Simulation summary

HSE06 on r2SCAN geometries run on Sc-doped GaAs (F-43m, 6.9×10²⁰ cm⁻³, 3.12% of Ga sites substituted), periodically repeated neutral dopants, lattice constants fixed at the undoped r2SCAN values, no SOC (remark: not checked against measurements) finished: ⟨E⟩ − E_VBM of the lowest Sc d conduction-band level = 2.21 eV, bottom of the lowest-lying scandium d band within the conduction band, with respect to the VBM = 2.21 eV, upper edge of the lowest Sc d-derived band in the conduction band, above the VBM = 2.21 eV, filling of the lowest Sc d level in the conduction band = 0.0 %, share on Sc of the lowest Sc d level in the conduction band = 40 %